When RhCuCaF6 (space group P42nm, tetragonal) is calculated with r2SCAN meta-GGA, the elastic stiffness constant C11 is 97.5 GPa, the elastic stiffness constant C12 is 80.3 GPa, the elastic stiffness constant C13 is 77.3 GPa, the elastic stiffness constant C33 is 143 GPa, the elastic stiffness constant C44 is 15.1 GPa and the elastic stiffness constant C66 is 50.7 GPa.
We ran r2SCAN meta-GGA on Ga5P3Se2S (space group Pmm2, orthorhombic) and found that its elastic stiffness constant C11 is 135 GPa, its elastic stiffness constant C12 is 15.2 GPa, its elastic stiffness constant C13 is 38.9 GPa, its elastic stiffness constant C22 is 136 GPa, its elastic stiffness constant C23 is 38.9 GPa and its elastic stiffness constant C33 is 93.2 GPa.